Q: What does r2SCAN give for BaSrTi2O6 (R3m)?
A: The calculated largest gap near E_F is 2.630 eV and the calculated HOMO-LUMO energy gap ΔE_HL is 2.630 eV.
Measurements on Ba0.5Sr0.5TiO3 (alloy, Pm-3m) find an optical gap of 3.96 eV (film).

Q: What does PBEsol give for the (110) face of AlCoRhTi (P4mm, no. 99) (8.5 Å thin film)?
A: The WF is 4.53 eV.

Q: What does r2SCAN give for the (100) face of NiPd2IrGe2 (P4/nmm, no. 129) (5.6 Å thin film)?
A: The WF is 4.80 eV.

Task: estimate the PBEsol result for a bismuth dopant on a germanium site (site 1 of 2) in Si5CGe4 (Imm2, no. 44) (with 12.5% bismuth).
Answer: a 3.845 Å, cell length b 18.98 Å, c-axis length 5.292 Å, average distance from the impurity site to the 4 nearest atoms 2.638 Å and relative change in mean atomic volume 3.432 %